Simulation summary

bare Cu(111) surface, bis(cyclopentadienyl)nickel adsorbed on a full inhibitor layer of aniline (bound by aniline → C6H6N* + ½ H2; 5.4 per nm²), less one molecule per cell,, slab cell with a surface area of 1.48 nm²
functional: r2SCAN+rVV10
shortest hydrogen–carbon distance, from the molecule to an inhibitor: 2.61 Å
height of the precursor Ni atom above the topmost heavy atom of the undisturbed layer: 3.0 Å
net molecular charge in the adsorbed state (Bader partitioning): 0.05 e